DFT results

Within optB88-vdW//rev-vdW-DF2, Al(CH3)3 adsorbed on Al/Ni-terminated NiAl(110) precovered with 1.2 iPr-amd per nm² (1.64 nm² cell, iPr-amd: N,N'-diisopropylacetamidinate) (remark: the same calculation in rev-vdW-DF2 missed its lab check on clean surfaces; the clean surface's cell may differ in width) is found to have a change in adsorption energy from the clean surface (positive if weaker) of 0.32 eV.

Within PBE0-D3(BJ)//ωB97X-D3(BJ), the gas-phase dissociation GeCl3(dmae) → GeCl2(dmae) + Cl (dmae: 2-dimethylaminoethoxo) (remark: not checked against measurements) is found to have a bond dissociation energy at 0 K of 3.49 eV.

A random O atom in a-InGaZnO (In:Ga:Zn = 4:1:1) (defect-free) was studied in r2SCAN with a full core hole (remark: such values missed their lab check; a learned potential made the glass), where its onset of the O K-edge absorption (where the cross-section reaches 0.25 Mb, with 1 eV broadening, calibrated to ZnO's measured peak, mean over the 3 sites where it's bonded to 3 In) equals 531.23 eV, its onset of the O K-edge absorption (where the cross-section reaches 0.25 Mb, with 1 eV broadening, calibrated to ZnO's measured peak, mean over the 8 sites where it's bonded to 3 In and 1 Zn) equals 531.75 eV, its onset of the O K-edge absorption (where the cross-section reaches 0.25 Mb, with 1 eV broadening, calibrated to ZnO's measured peak, mean over the 3 sites where it's bonded to 4 In) equals 531.33 eV, its centroid of the O K-edge absorption (over 528 to 548 eV, with 1 eV broadening, calibrated to ZnO's measured peak, mean over 32 sites) equals 538.36 eV, its centroid of the O K-edge absorption (over 528 to 548 eV, with 1 eV broadening, calibrated to ZnO's measured peak, lowest of 32 sites) equals 537.75 eV and its centroid of the O K-edge absorption (over 528 to 548 eV, with 1 eV broadening, calibrated to ZnO's measured peak, highest of 32 sites) equals 539.00 eV.

Within ωB97M-V//ωB97X-D3(BJ), the gas-phase dissociative ionization e⁻ + Ti(SiH3)4 → Ti(SiH3)3 + SiH3⁺ + 2 e⁻ (remark: not checked against measurements; unsure, as CCSD(T) disagrees) is found to have a thermochemical threshold energy at 0 K of 9.54 eV.

Within r2SCAN + spin-orbit coupling + Boltzmann transport, α-NbPd3 (remark: the same calculation in r2SCAN missed its lab check) is found to have a phonon-limited resistivity at 673 K (along a) of 26.0 μΩ cm, a phonon-limited resistivity at 673 K (along c) of 46.8 μΩ cm and a phonon-limited resistivity at 673 K (averaged over directions) of 30.6 μΩ cm.

Within rev-vdW-DF2, the band of the Hf-O stretch of OH bonded to Hf and In (mixed with the In-O stretch of OH bonded to Hf and In; skeletal bend at In bonded to six O; one mode per cell) at the reacting site after the step O-H* + HfCl4 → O-HfCl3* + HCl on hydroxylated (111) facet of bixbyite-structured In2O3 with 3.4 bridged OH groups/nm² (1.8 nm² per periodic cell) (remark: not checked against measurements; noisy force constants; the product may have lower forms) is found to have an infrared intensity (per cell, field normal to the surface) of 5.5 km/mol.

Al vacancy in Al3Hf in I4/mmm (site of multiplicity 2 and symmetry 4/mmm, D022 structure) was studied in PBEsol + dilute-defect thermodynamics with r2SCAN vibrations (remark: the same calculation in r2SCAN missed its lab check on diffusion in compounds), where its log10 of the equilibrium concentration per lattice site at 400 °C (stoichiometric crystal) equals -16.8, its log10 of the equilibrium concentration per lattice site at 400 °C (0.2 at.% excess Al) equals -19.3 and its log10 of the equilibrium concentration per lattice site at 400 °C (0.2 at.% excess Hf) equals -15.2.

Ga-doped monoclinic ZrO2 (P21/c) with Ga on 12.5% of cation sites and charge-compensating vacancies on 3.12% of O sites (film constrained in plane to the (001) net of the polar phase, biaxially strained by +2%, own lowest-energy orientation, alloy modeled by one Zr28Ga4O62 SQS) was studied in r2SCAN+rVV10, where its mean Bader charge of Ga equals 2.00 e, its mean Bader charge of Zr equals 2.68 e and its mean Bader charge of O equals -1.34 e.

Within r2SCAN+rVV10, a single Cl2 molecule on freestanding ML h-BN with one O-substituted nanopore (central N + 3 nearest neighbors removed, 6 edge atoms replaced) (at the penetration transition state) is found to have a widening of the opening (mean in-plane move of the nearest atoms away from the guest) of 0.07 Å, a largest displacement of an atom of the sheet of 0.69 Å, a deformation energy of the sheet of 0.48 eV and a net spin moment of 0.00 μB.

Within rev-vdW-DF2, the Si-terminated TaSi2(10-12) surface with one Si atom at 4.2 Å depth replaced by Ta (remark: this method missed its lab check on pure metals) is found to have a substitution energy (Ta taken from solid Ta, Si returned to solid Si) of 1.81 eV.

Within PBE0-D3(BJ)//ωB97X-D3(BJ), the gas-phase EI fragmentation GeOF + e⁻ → [GeF]⁺ + O + 2e⁻ (remark: not checked against measurements) is found to have a thermochemical threshold energy at 0 K of 11.54 eV.

Within r²SCAN, a free-standing 0.69 nm thick (100) film of NbAs in I41md (4 atomic layers, with 2.4 H atoms/nm² adsorbed in an ordered layer on the top face) (remark: a slightly lower magnetic state may exist) is found to have a density of states at the Fermi level (per atom of the conductor) of 0.620 states/(eV atom).

V_O defect in the interface region of a-ZrO2 on a-Al2O3 (a-ZrO2 side, 4.2 Å from interface 1, site with 3 Zr nearest neighbors) was studied in HSE06 (remark: one site in one model), where its net spin moment (charge state +2) equals 0.00 μB and its shortest distance across the vacancy, Zr-Zr (charge state +2) equals 3.61 Å.

An isolated [100] nanowire with a diameter of 1.47 nm, made of ruthenium aluminide (RuAl) in Pm-3m, cubic (38-atom Al19Ru19 repeat unit) was studied in PBEsol on rescaled r2SCAN geometries (remark: functionals differ widely on its moments), where its largest atomic magnetic moment equals 0.00 μB.

Within HSE06 band edges on the r2SCAN+rVV10 line-up, a wurtzite-phase Al0.67Sc0.33N(0001) layer between two aluminum (001) contacts held at the same potential (monodomain ferroelectric 8 cation layers thick, fcc Al strained to be commensurate with it, less abundant cation ordered into zigzag chains, sharp interfaces) (remark: this method missed its lab check; an electrode reconstructed) is found to have an electron barrier (interface that the polarization points away from) of 0.90 eV, an electron barrier (interface that the polarization points toward) of 1.55 eV, a hole barrier (interface that the polarization points away from) of 3.38 eV and a hole barrier (interface that the polarization points toward) of 2.73 eV.

One HF molecule in hydrogenated a-Si containing 10 atomic percent hydrogen (represented by H12Si108) was studied in transition-state theory on rev-vdW-DF2 on r2SCAN+rVV10 geometries (remark: not checked against measurements; a learned potential made the glass; for the intact gas, which may also react with the glass; uncertain by an order of magnitude or more; a real film may be far more permeable; in some cells a lower path may be missing, or another electronic state may be lower, or one of the path's saddles is unconfirmed, so the barrier may be too low), where its log10 of the permeability in mol/(m s Pa) (dilute gas, 25 °C, median over 5 cells) equals -50.9, its log10 of the permeability in mol/(m s Pa) (dilute gas, 200 °C, median over 5 cells) equals -37.5 and its log10 of the permeability in mol/(m s Pa) (dilute gas, 400 °C, median over 5 cells) equals -30.6.

Within r²SCAN, a Zn atom (with a share of the trapped electrons; neighbours O at 1.96, 1.97 and 1.97 Å; nearest metal In at 2.73 Å; 2.45 Å from the defect) at interstitial H (charge -1; as a hydroxyl; nearest metals Zn at 2.4 Å, Zn at 2.6 Å, In at 2.8 Å, In at 2.8 Å and In at 2.9 Å) in InGaZnO4 in the amorphous phase (remark: a learned potential made the glass; it may ionize in a larger cell; metals trap two of the electrons, and in HSE06 such forms are almost never as stable as charge +1) is found to have a gain of s electrons in the atom's sphere (relative to the same atom without the defect) of 0.06.

Within r2SCAN+rVV10//rev-vdW-DF2, Sc(CH3C(CH2)CH3)I2* → ScI2* + CH3C(CH2)CH3* on the Al/Sc-terminated Al3Sc(111) surface (remark: the same calculation in rev-vdW-DF2 missed its lab check) is found to have an activation barrier from the adsorbed reactant of 0.74 eV.

Within transition-state theory on rev-vdW-DF2//r2SCAN+rVV10, the etch step (*Si)SiF3 → *SiF + SiF2(g) (SiF2 leaving; once the site has reacted with 2 F2) on Si(110), with one F on each top Si atom (1.25 nm² cell) (remark: r2SCAN+rVV10 missed its lab check on barriers) is found to have a log10 of the rate constant of crossing the barrier in s⁻¹ (25 °C) of -9.0, a log10 of the rate constant of crossing the barrier in s⁻¹ (250 °C) of 0.4 and a log10 of the rate constant of crossing the barrier in s⁻¹ (600 °C) of 5.5.

the elementary step SiBr3CH3* + * → SiBr3* + CH3* on Mo(110) was studied in r2SCAN+rVV10//rev-vdW-DF2 (remark: not checked against measurements), where its reaction energy (each species adsorbed separately) equals -0.85 eV.

cyclo[CH(CH3)CH2CH2CH2CH2] adsorbed on Si-terminated ZrSi2(021) (axes c < a < b) was studied in optB88-vdW//rev-vdW-DF2 (remark: the same calculation in rev-vdW-DF2 missed its lab check on binding energies), where its harmonic free energy of adsorption at 10 Pa (200 °C) equals 0.61 eV, its harmonic free energy of adsorption at 10 Pa (300 °C) equals 0.86 eV and its harmonic free energy of adsorption at 10 Pa (400 °C) equals 1.10 eV.

AlClI2 adsorbed on CoAl(110) exposing both Al and Co atoms was studied in rev-vdW-DF2 (remark: an adsorbate has partly split; some starts fell apart, so it may be short-lived), where its zero-point energy change on adsorption equals 0.01 eV, its net Bader charge on the adsorbate equals 0.07 e, its work function change on adsorption (one adsorbate per 0.91 nm²) equals -0.11 eV and its highest harmonic wavenumber of the adsorbate equals 538 cm-1.

Within r²SCAN, F on O's site next to In on Hf's site in monoclinic HfO2 in P21/c (charge 0, on the O site with 3 Hf at 2.04 to 2.14 Å, atom: F with 2 Hf at 2.13 to 2.15 Å, 1 In at 2.37 Å and 4 O at 2.56 to 2.70 Å, part of the defect) is found to have a Bader charge of F (ground state) of -0.79 e.

the reaction of adsorbed H2O with adsorbed O to form 2 adsorbed OH on aluminum-terminated Al3Ta(110) was studied in optB88-vdW//rev-vdW-DF2 (remark: not checked against measurements), where its reaction energy (each species adsorbed separately) equals -0.81 eV.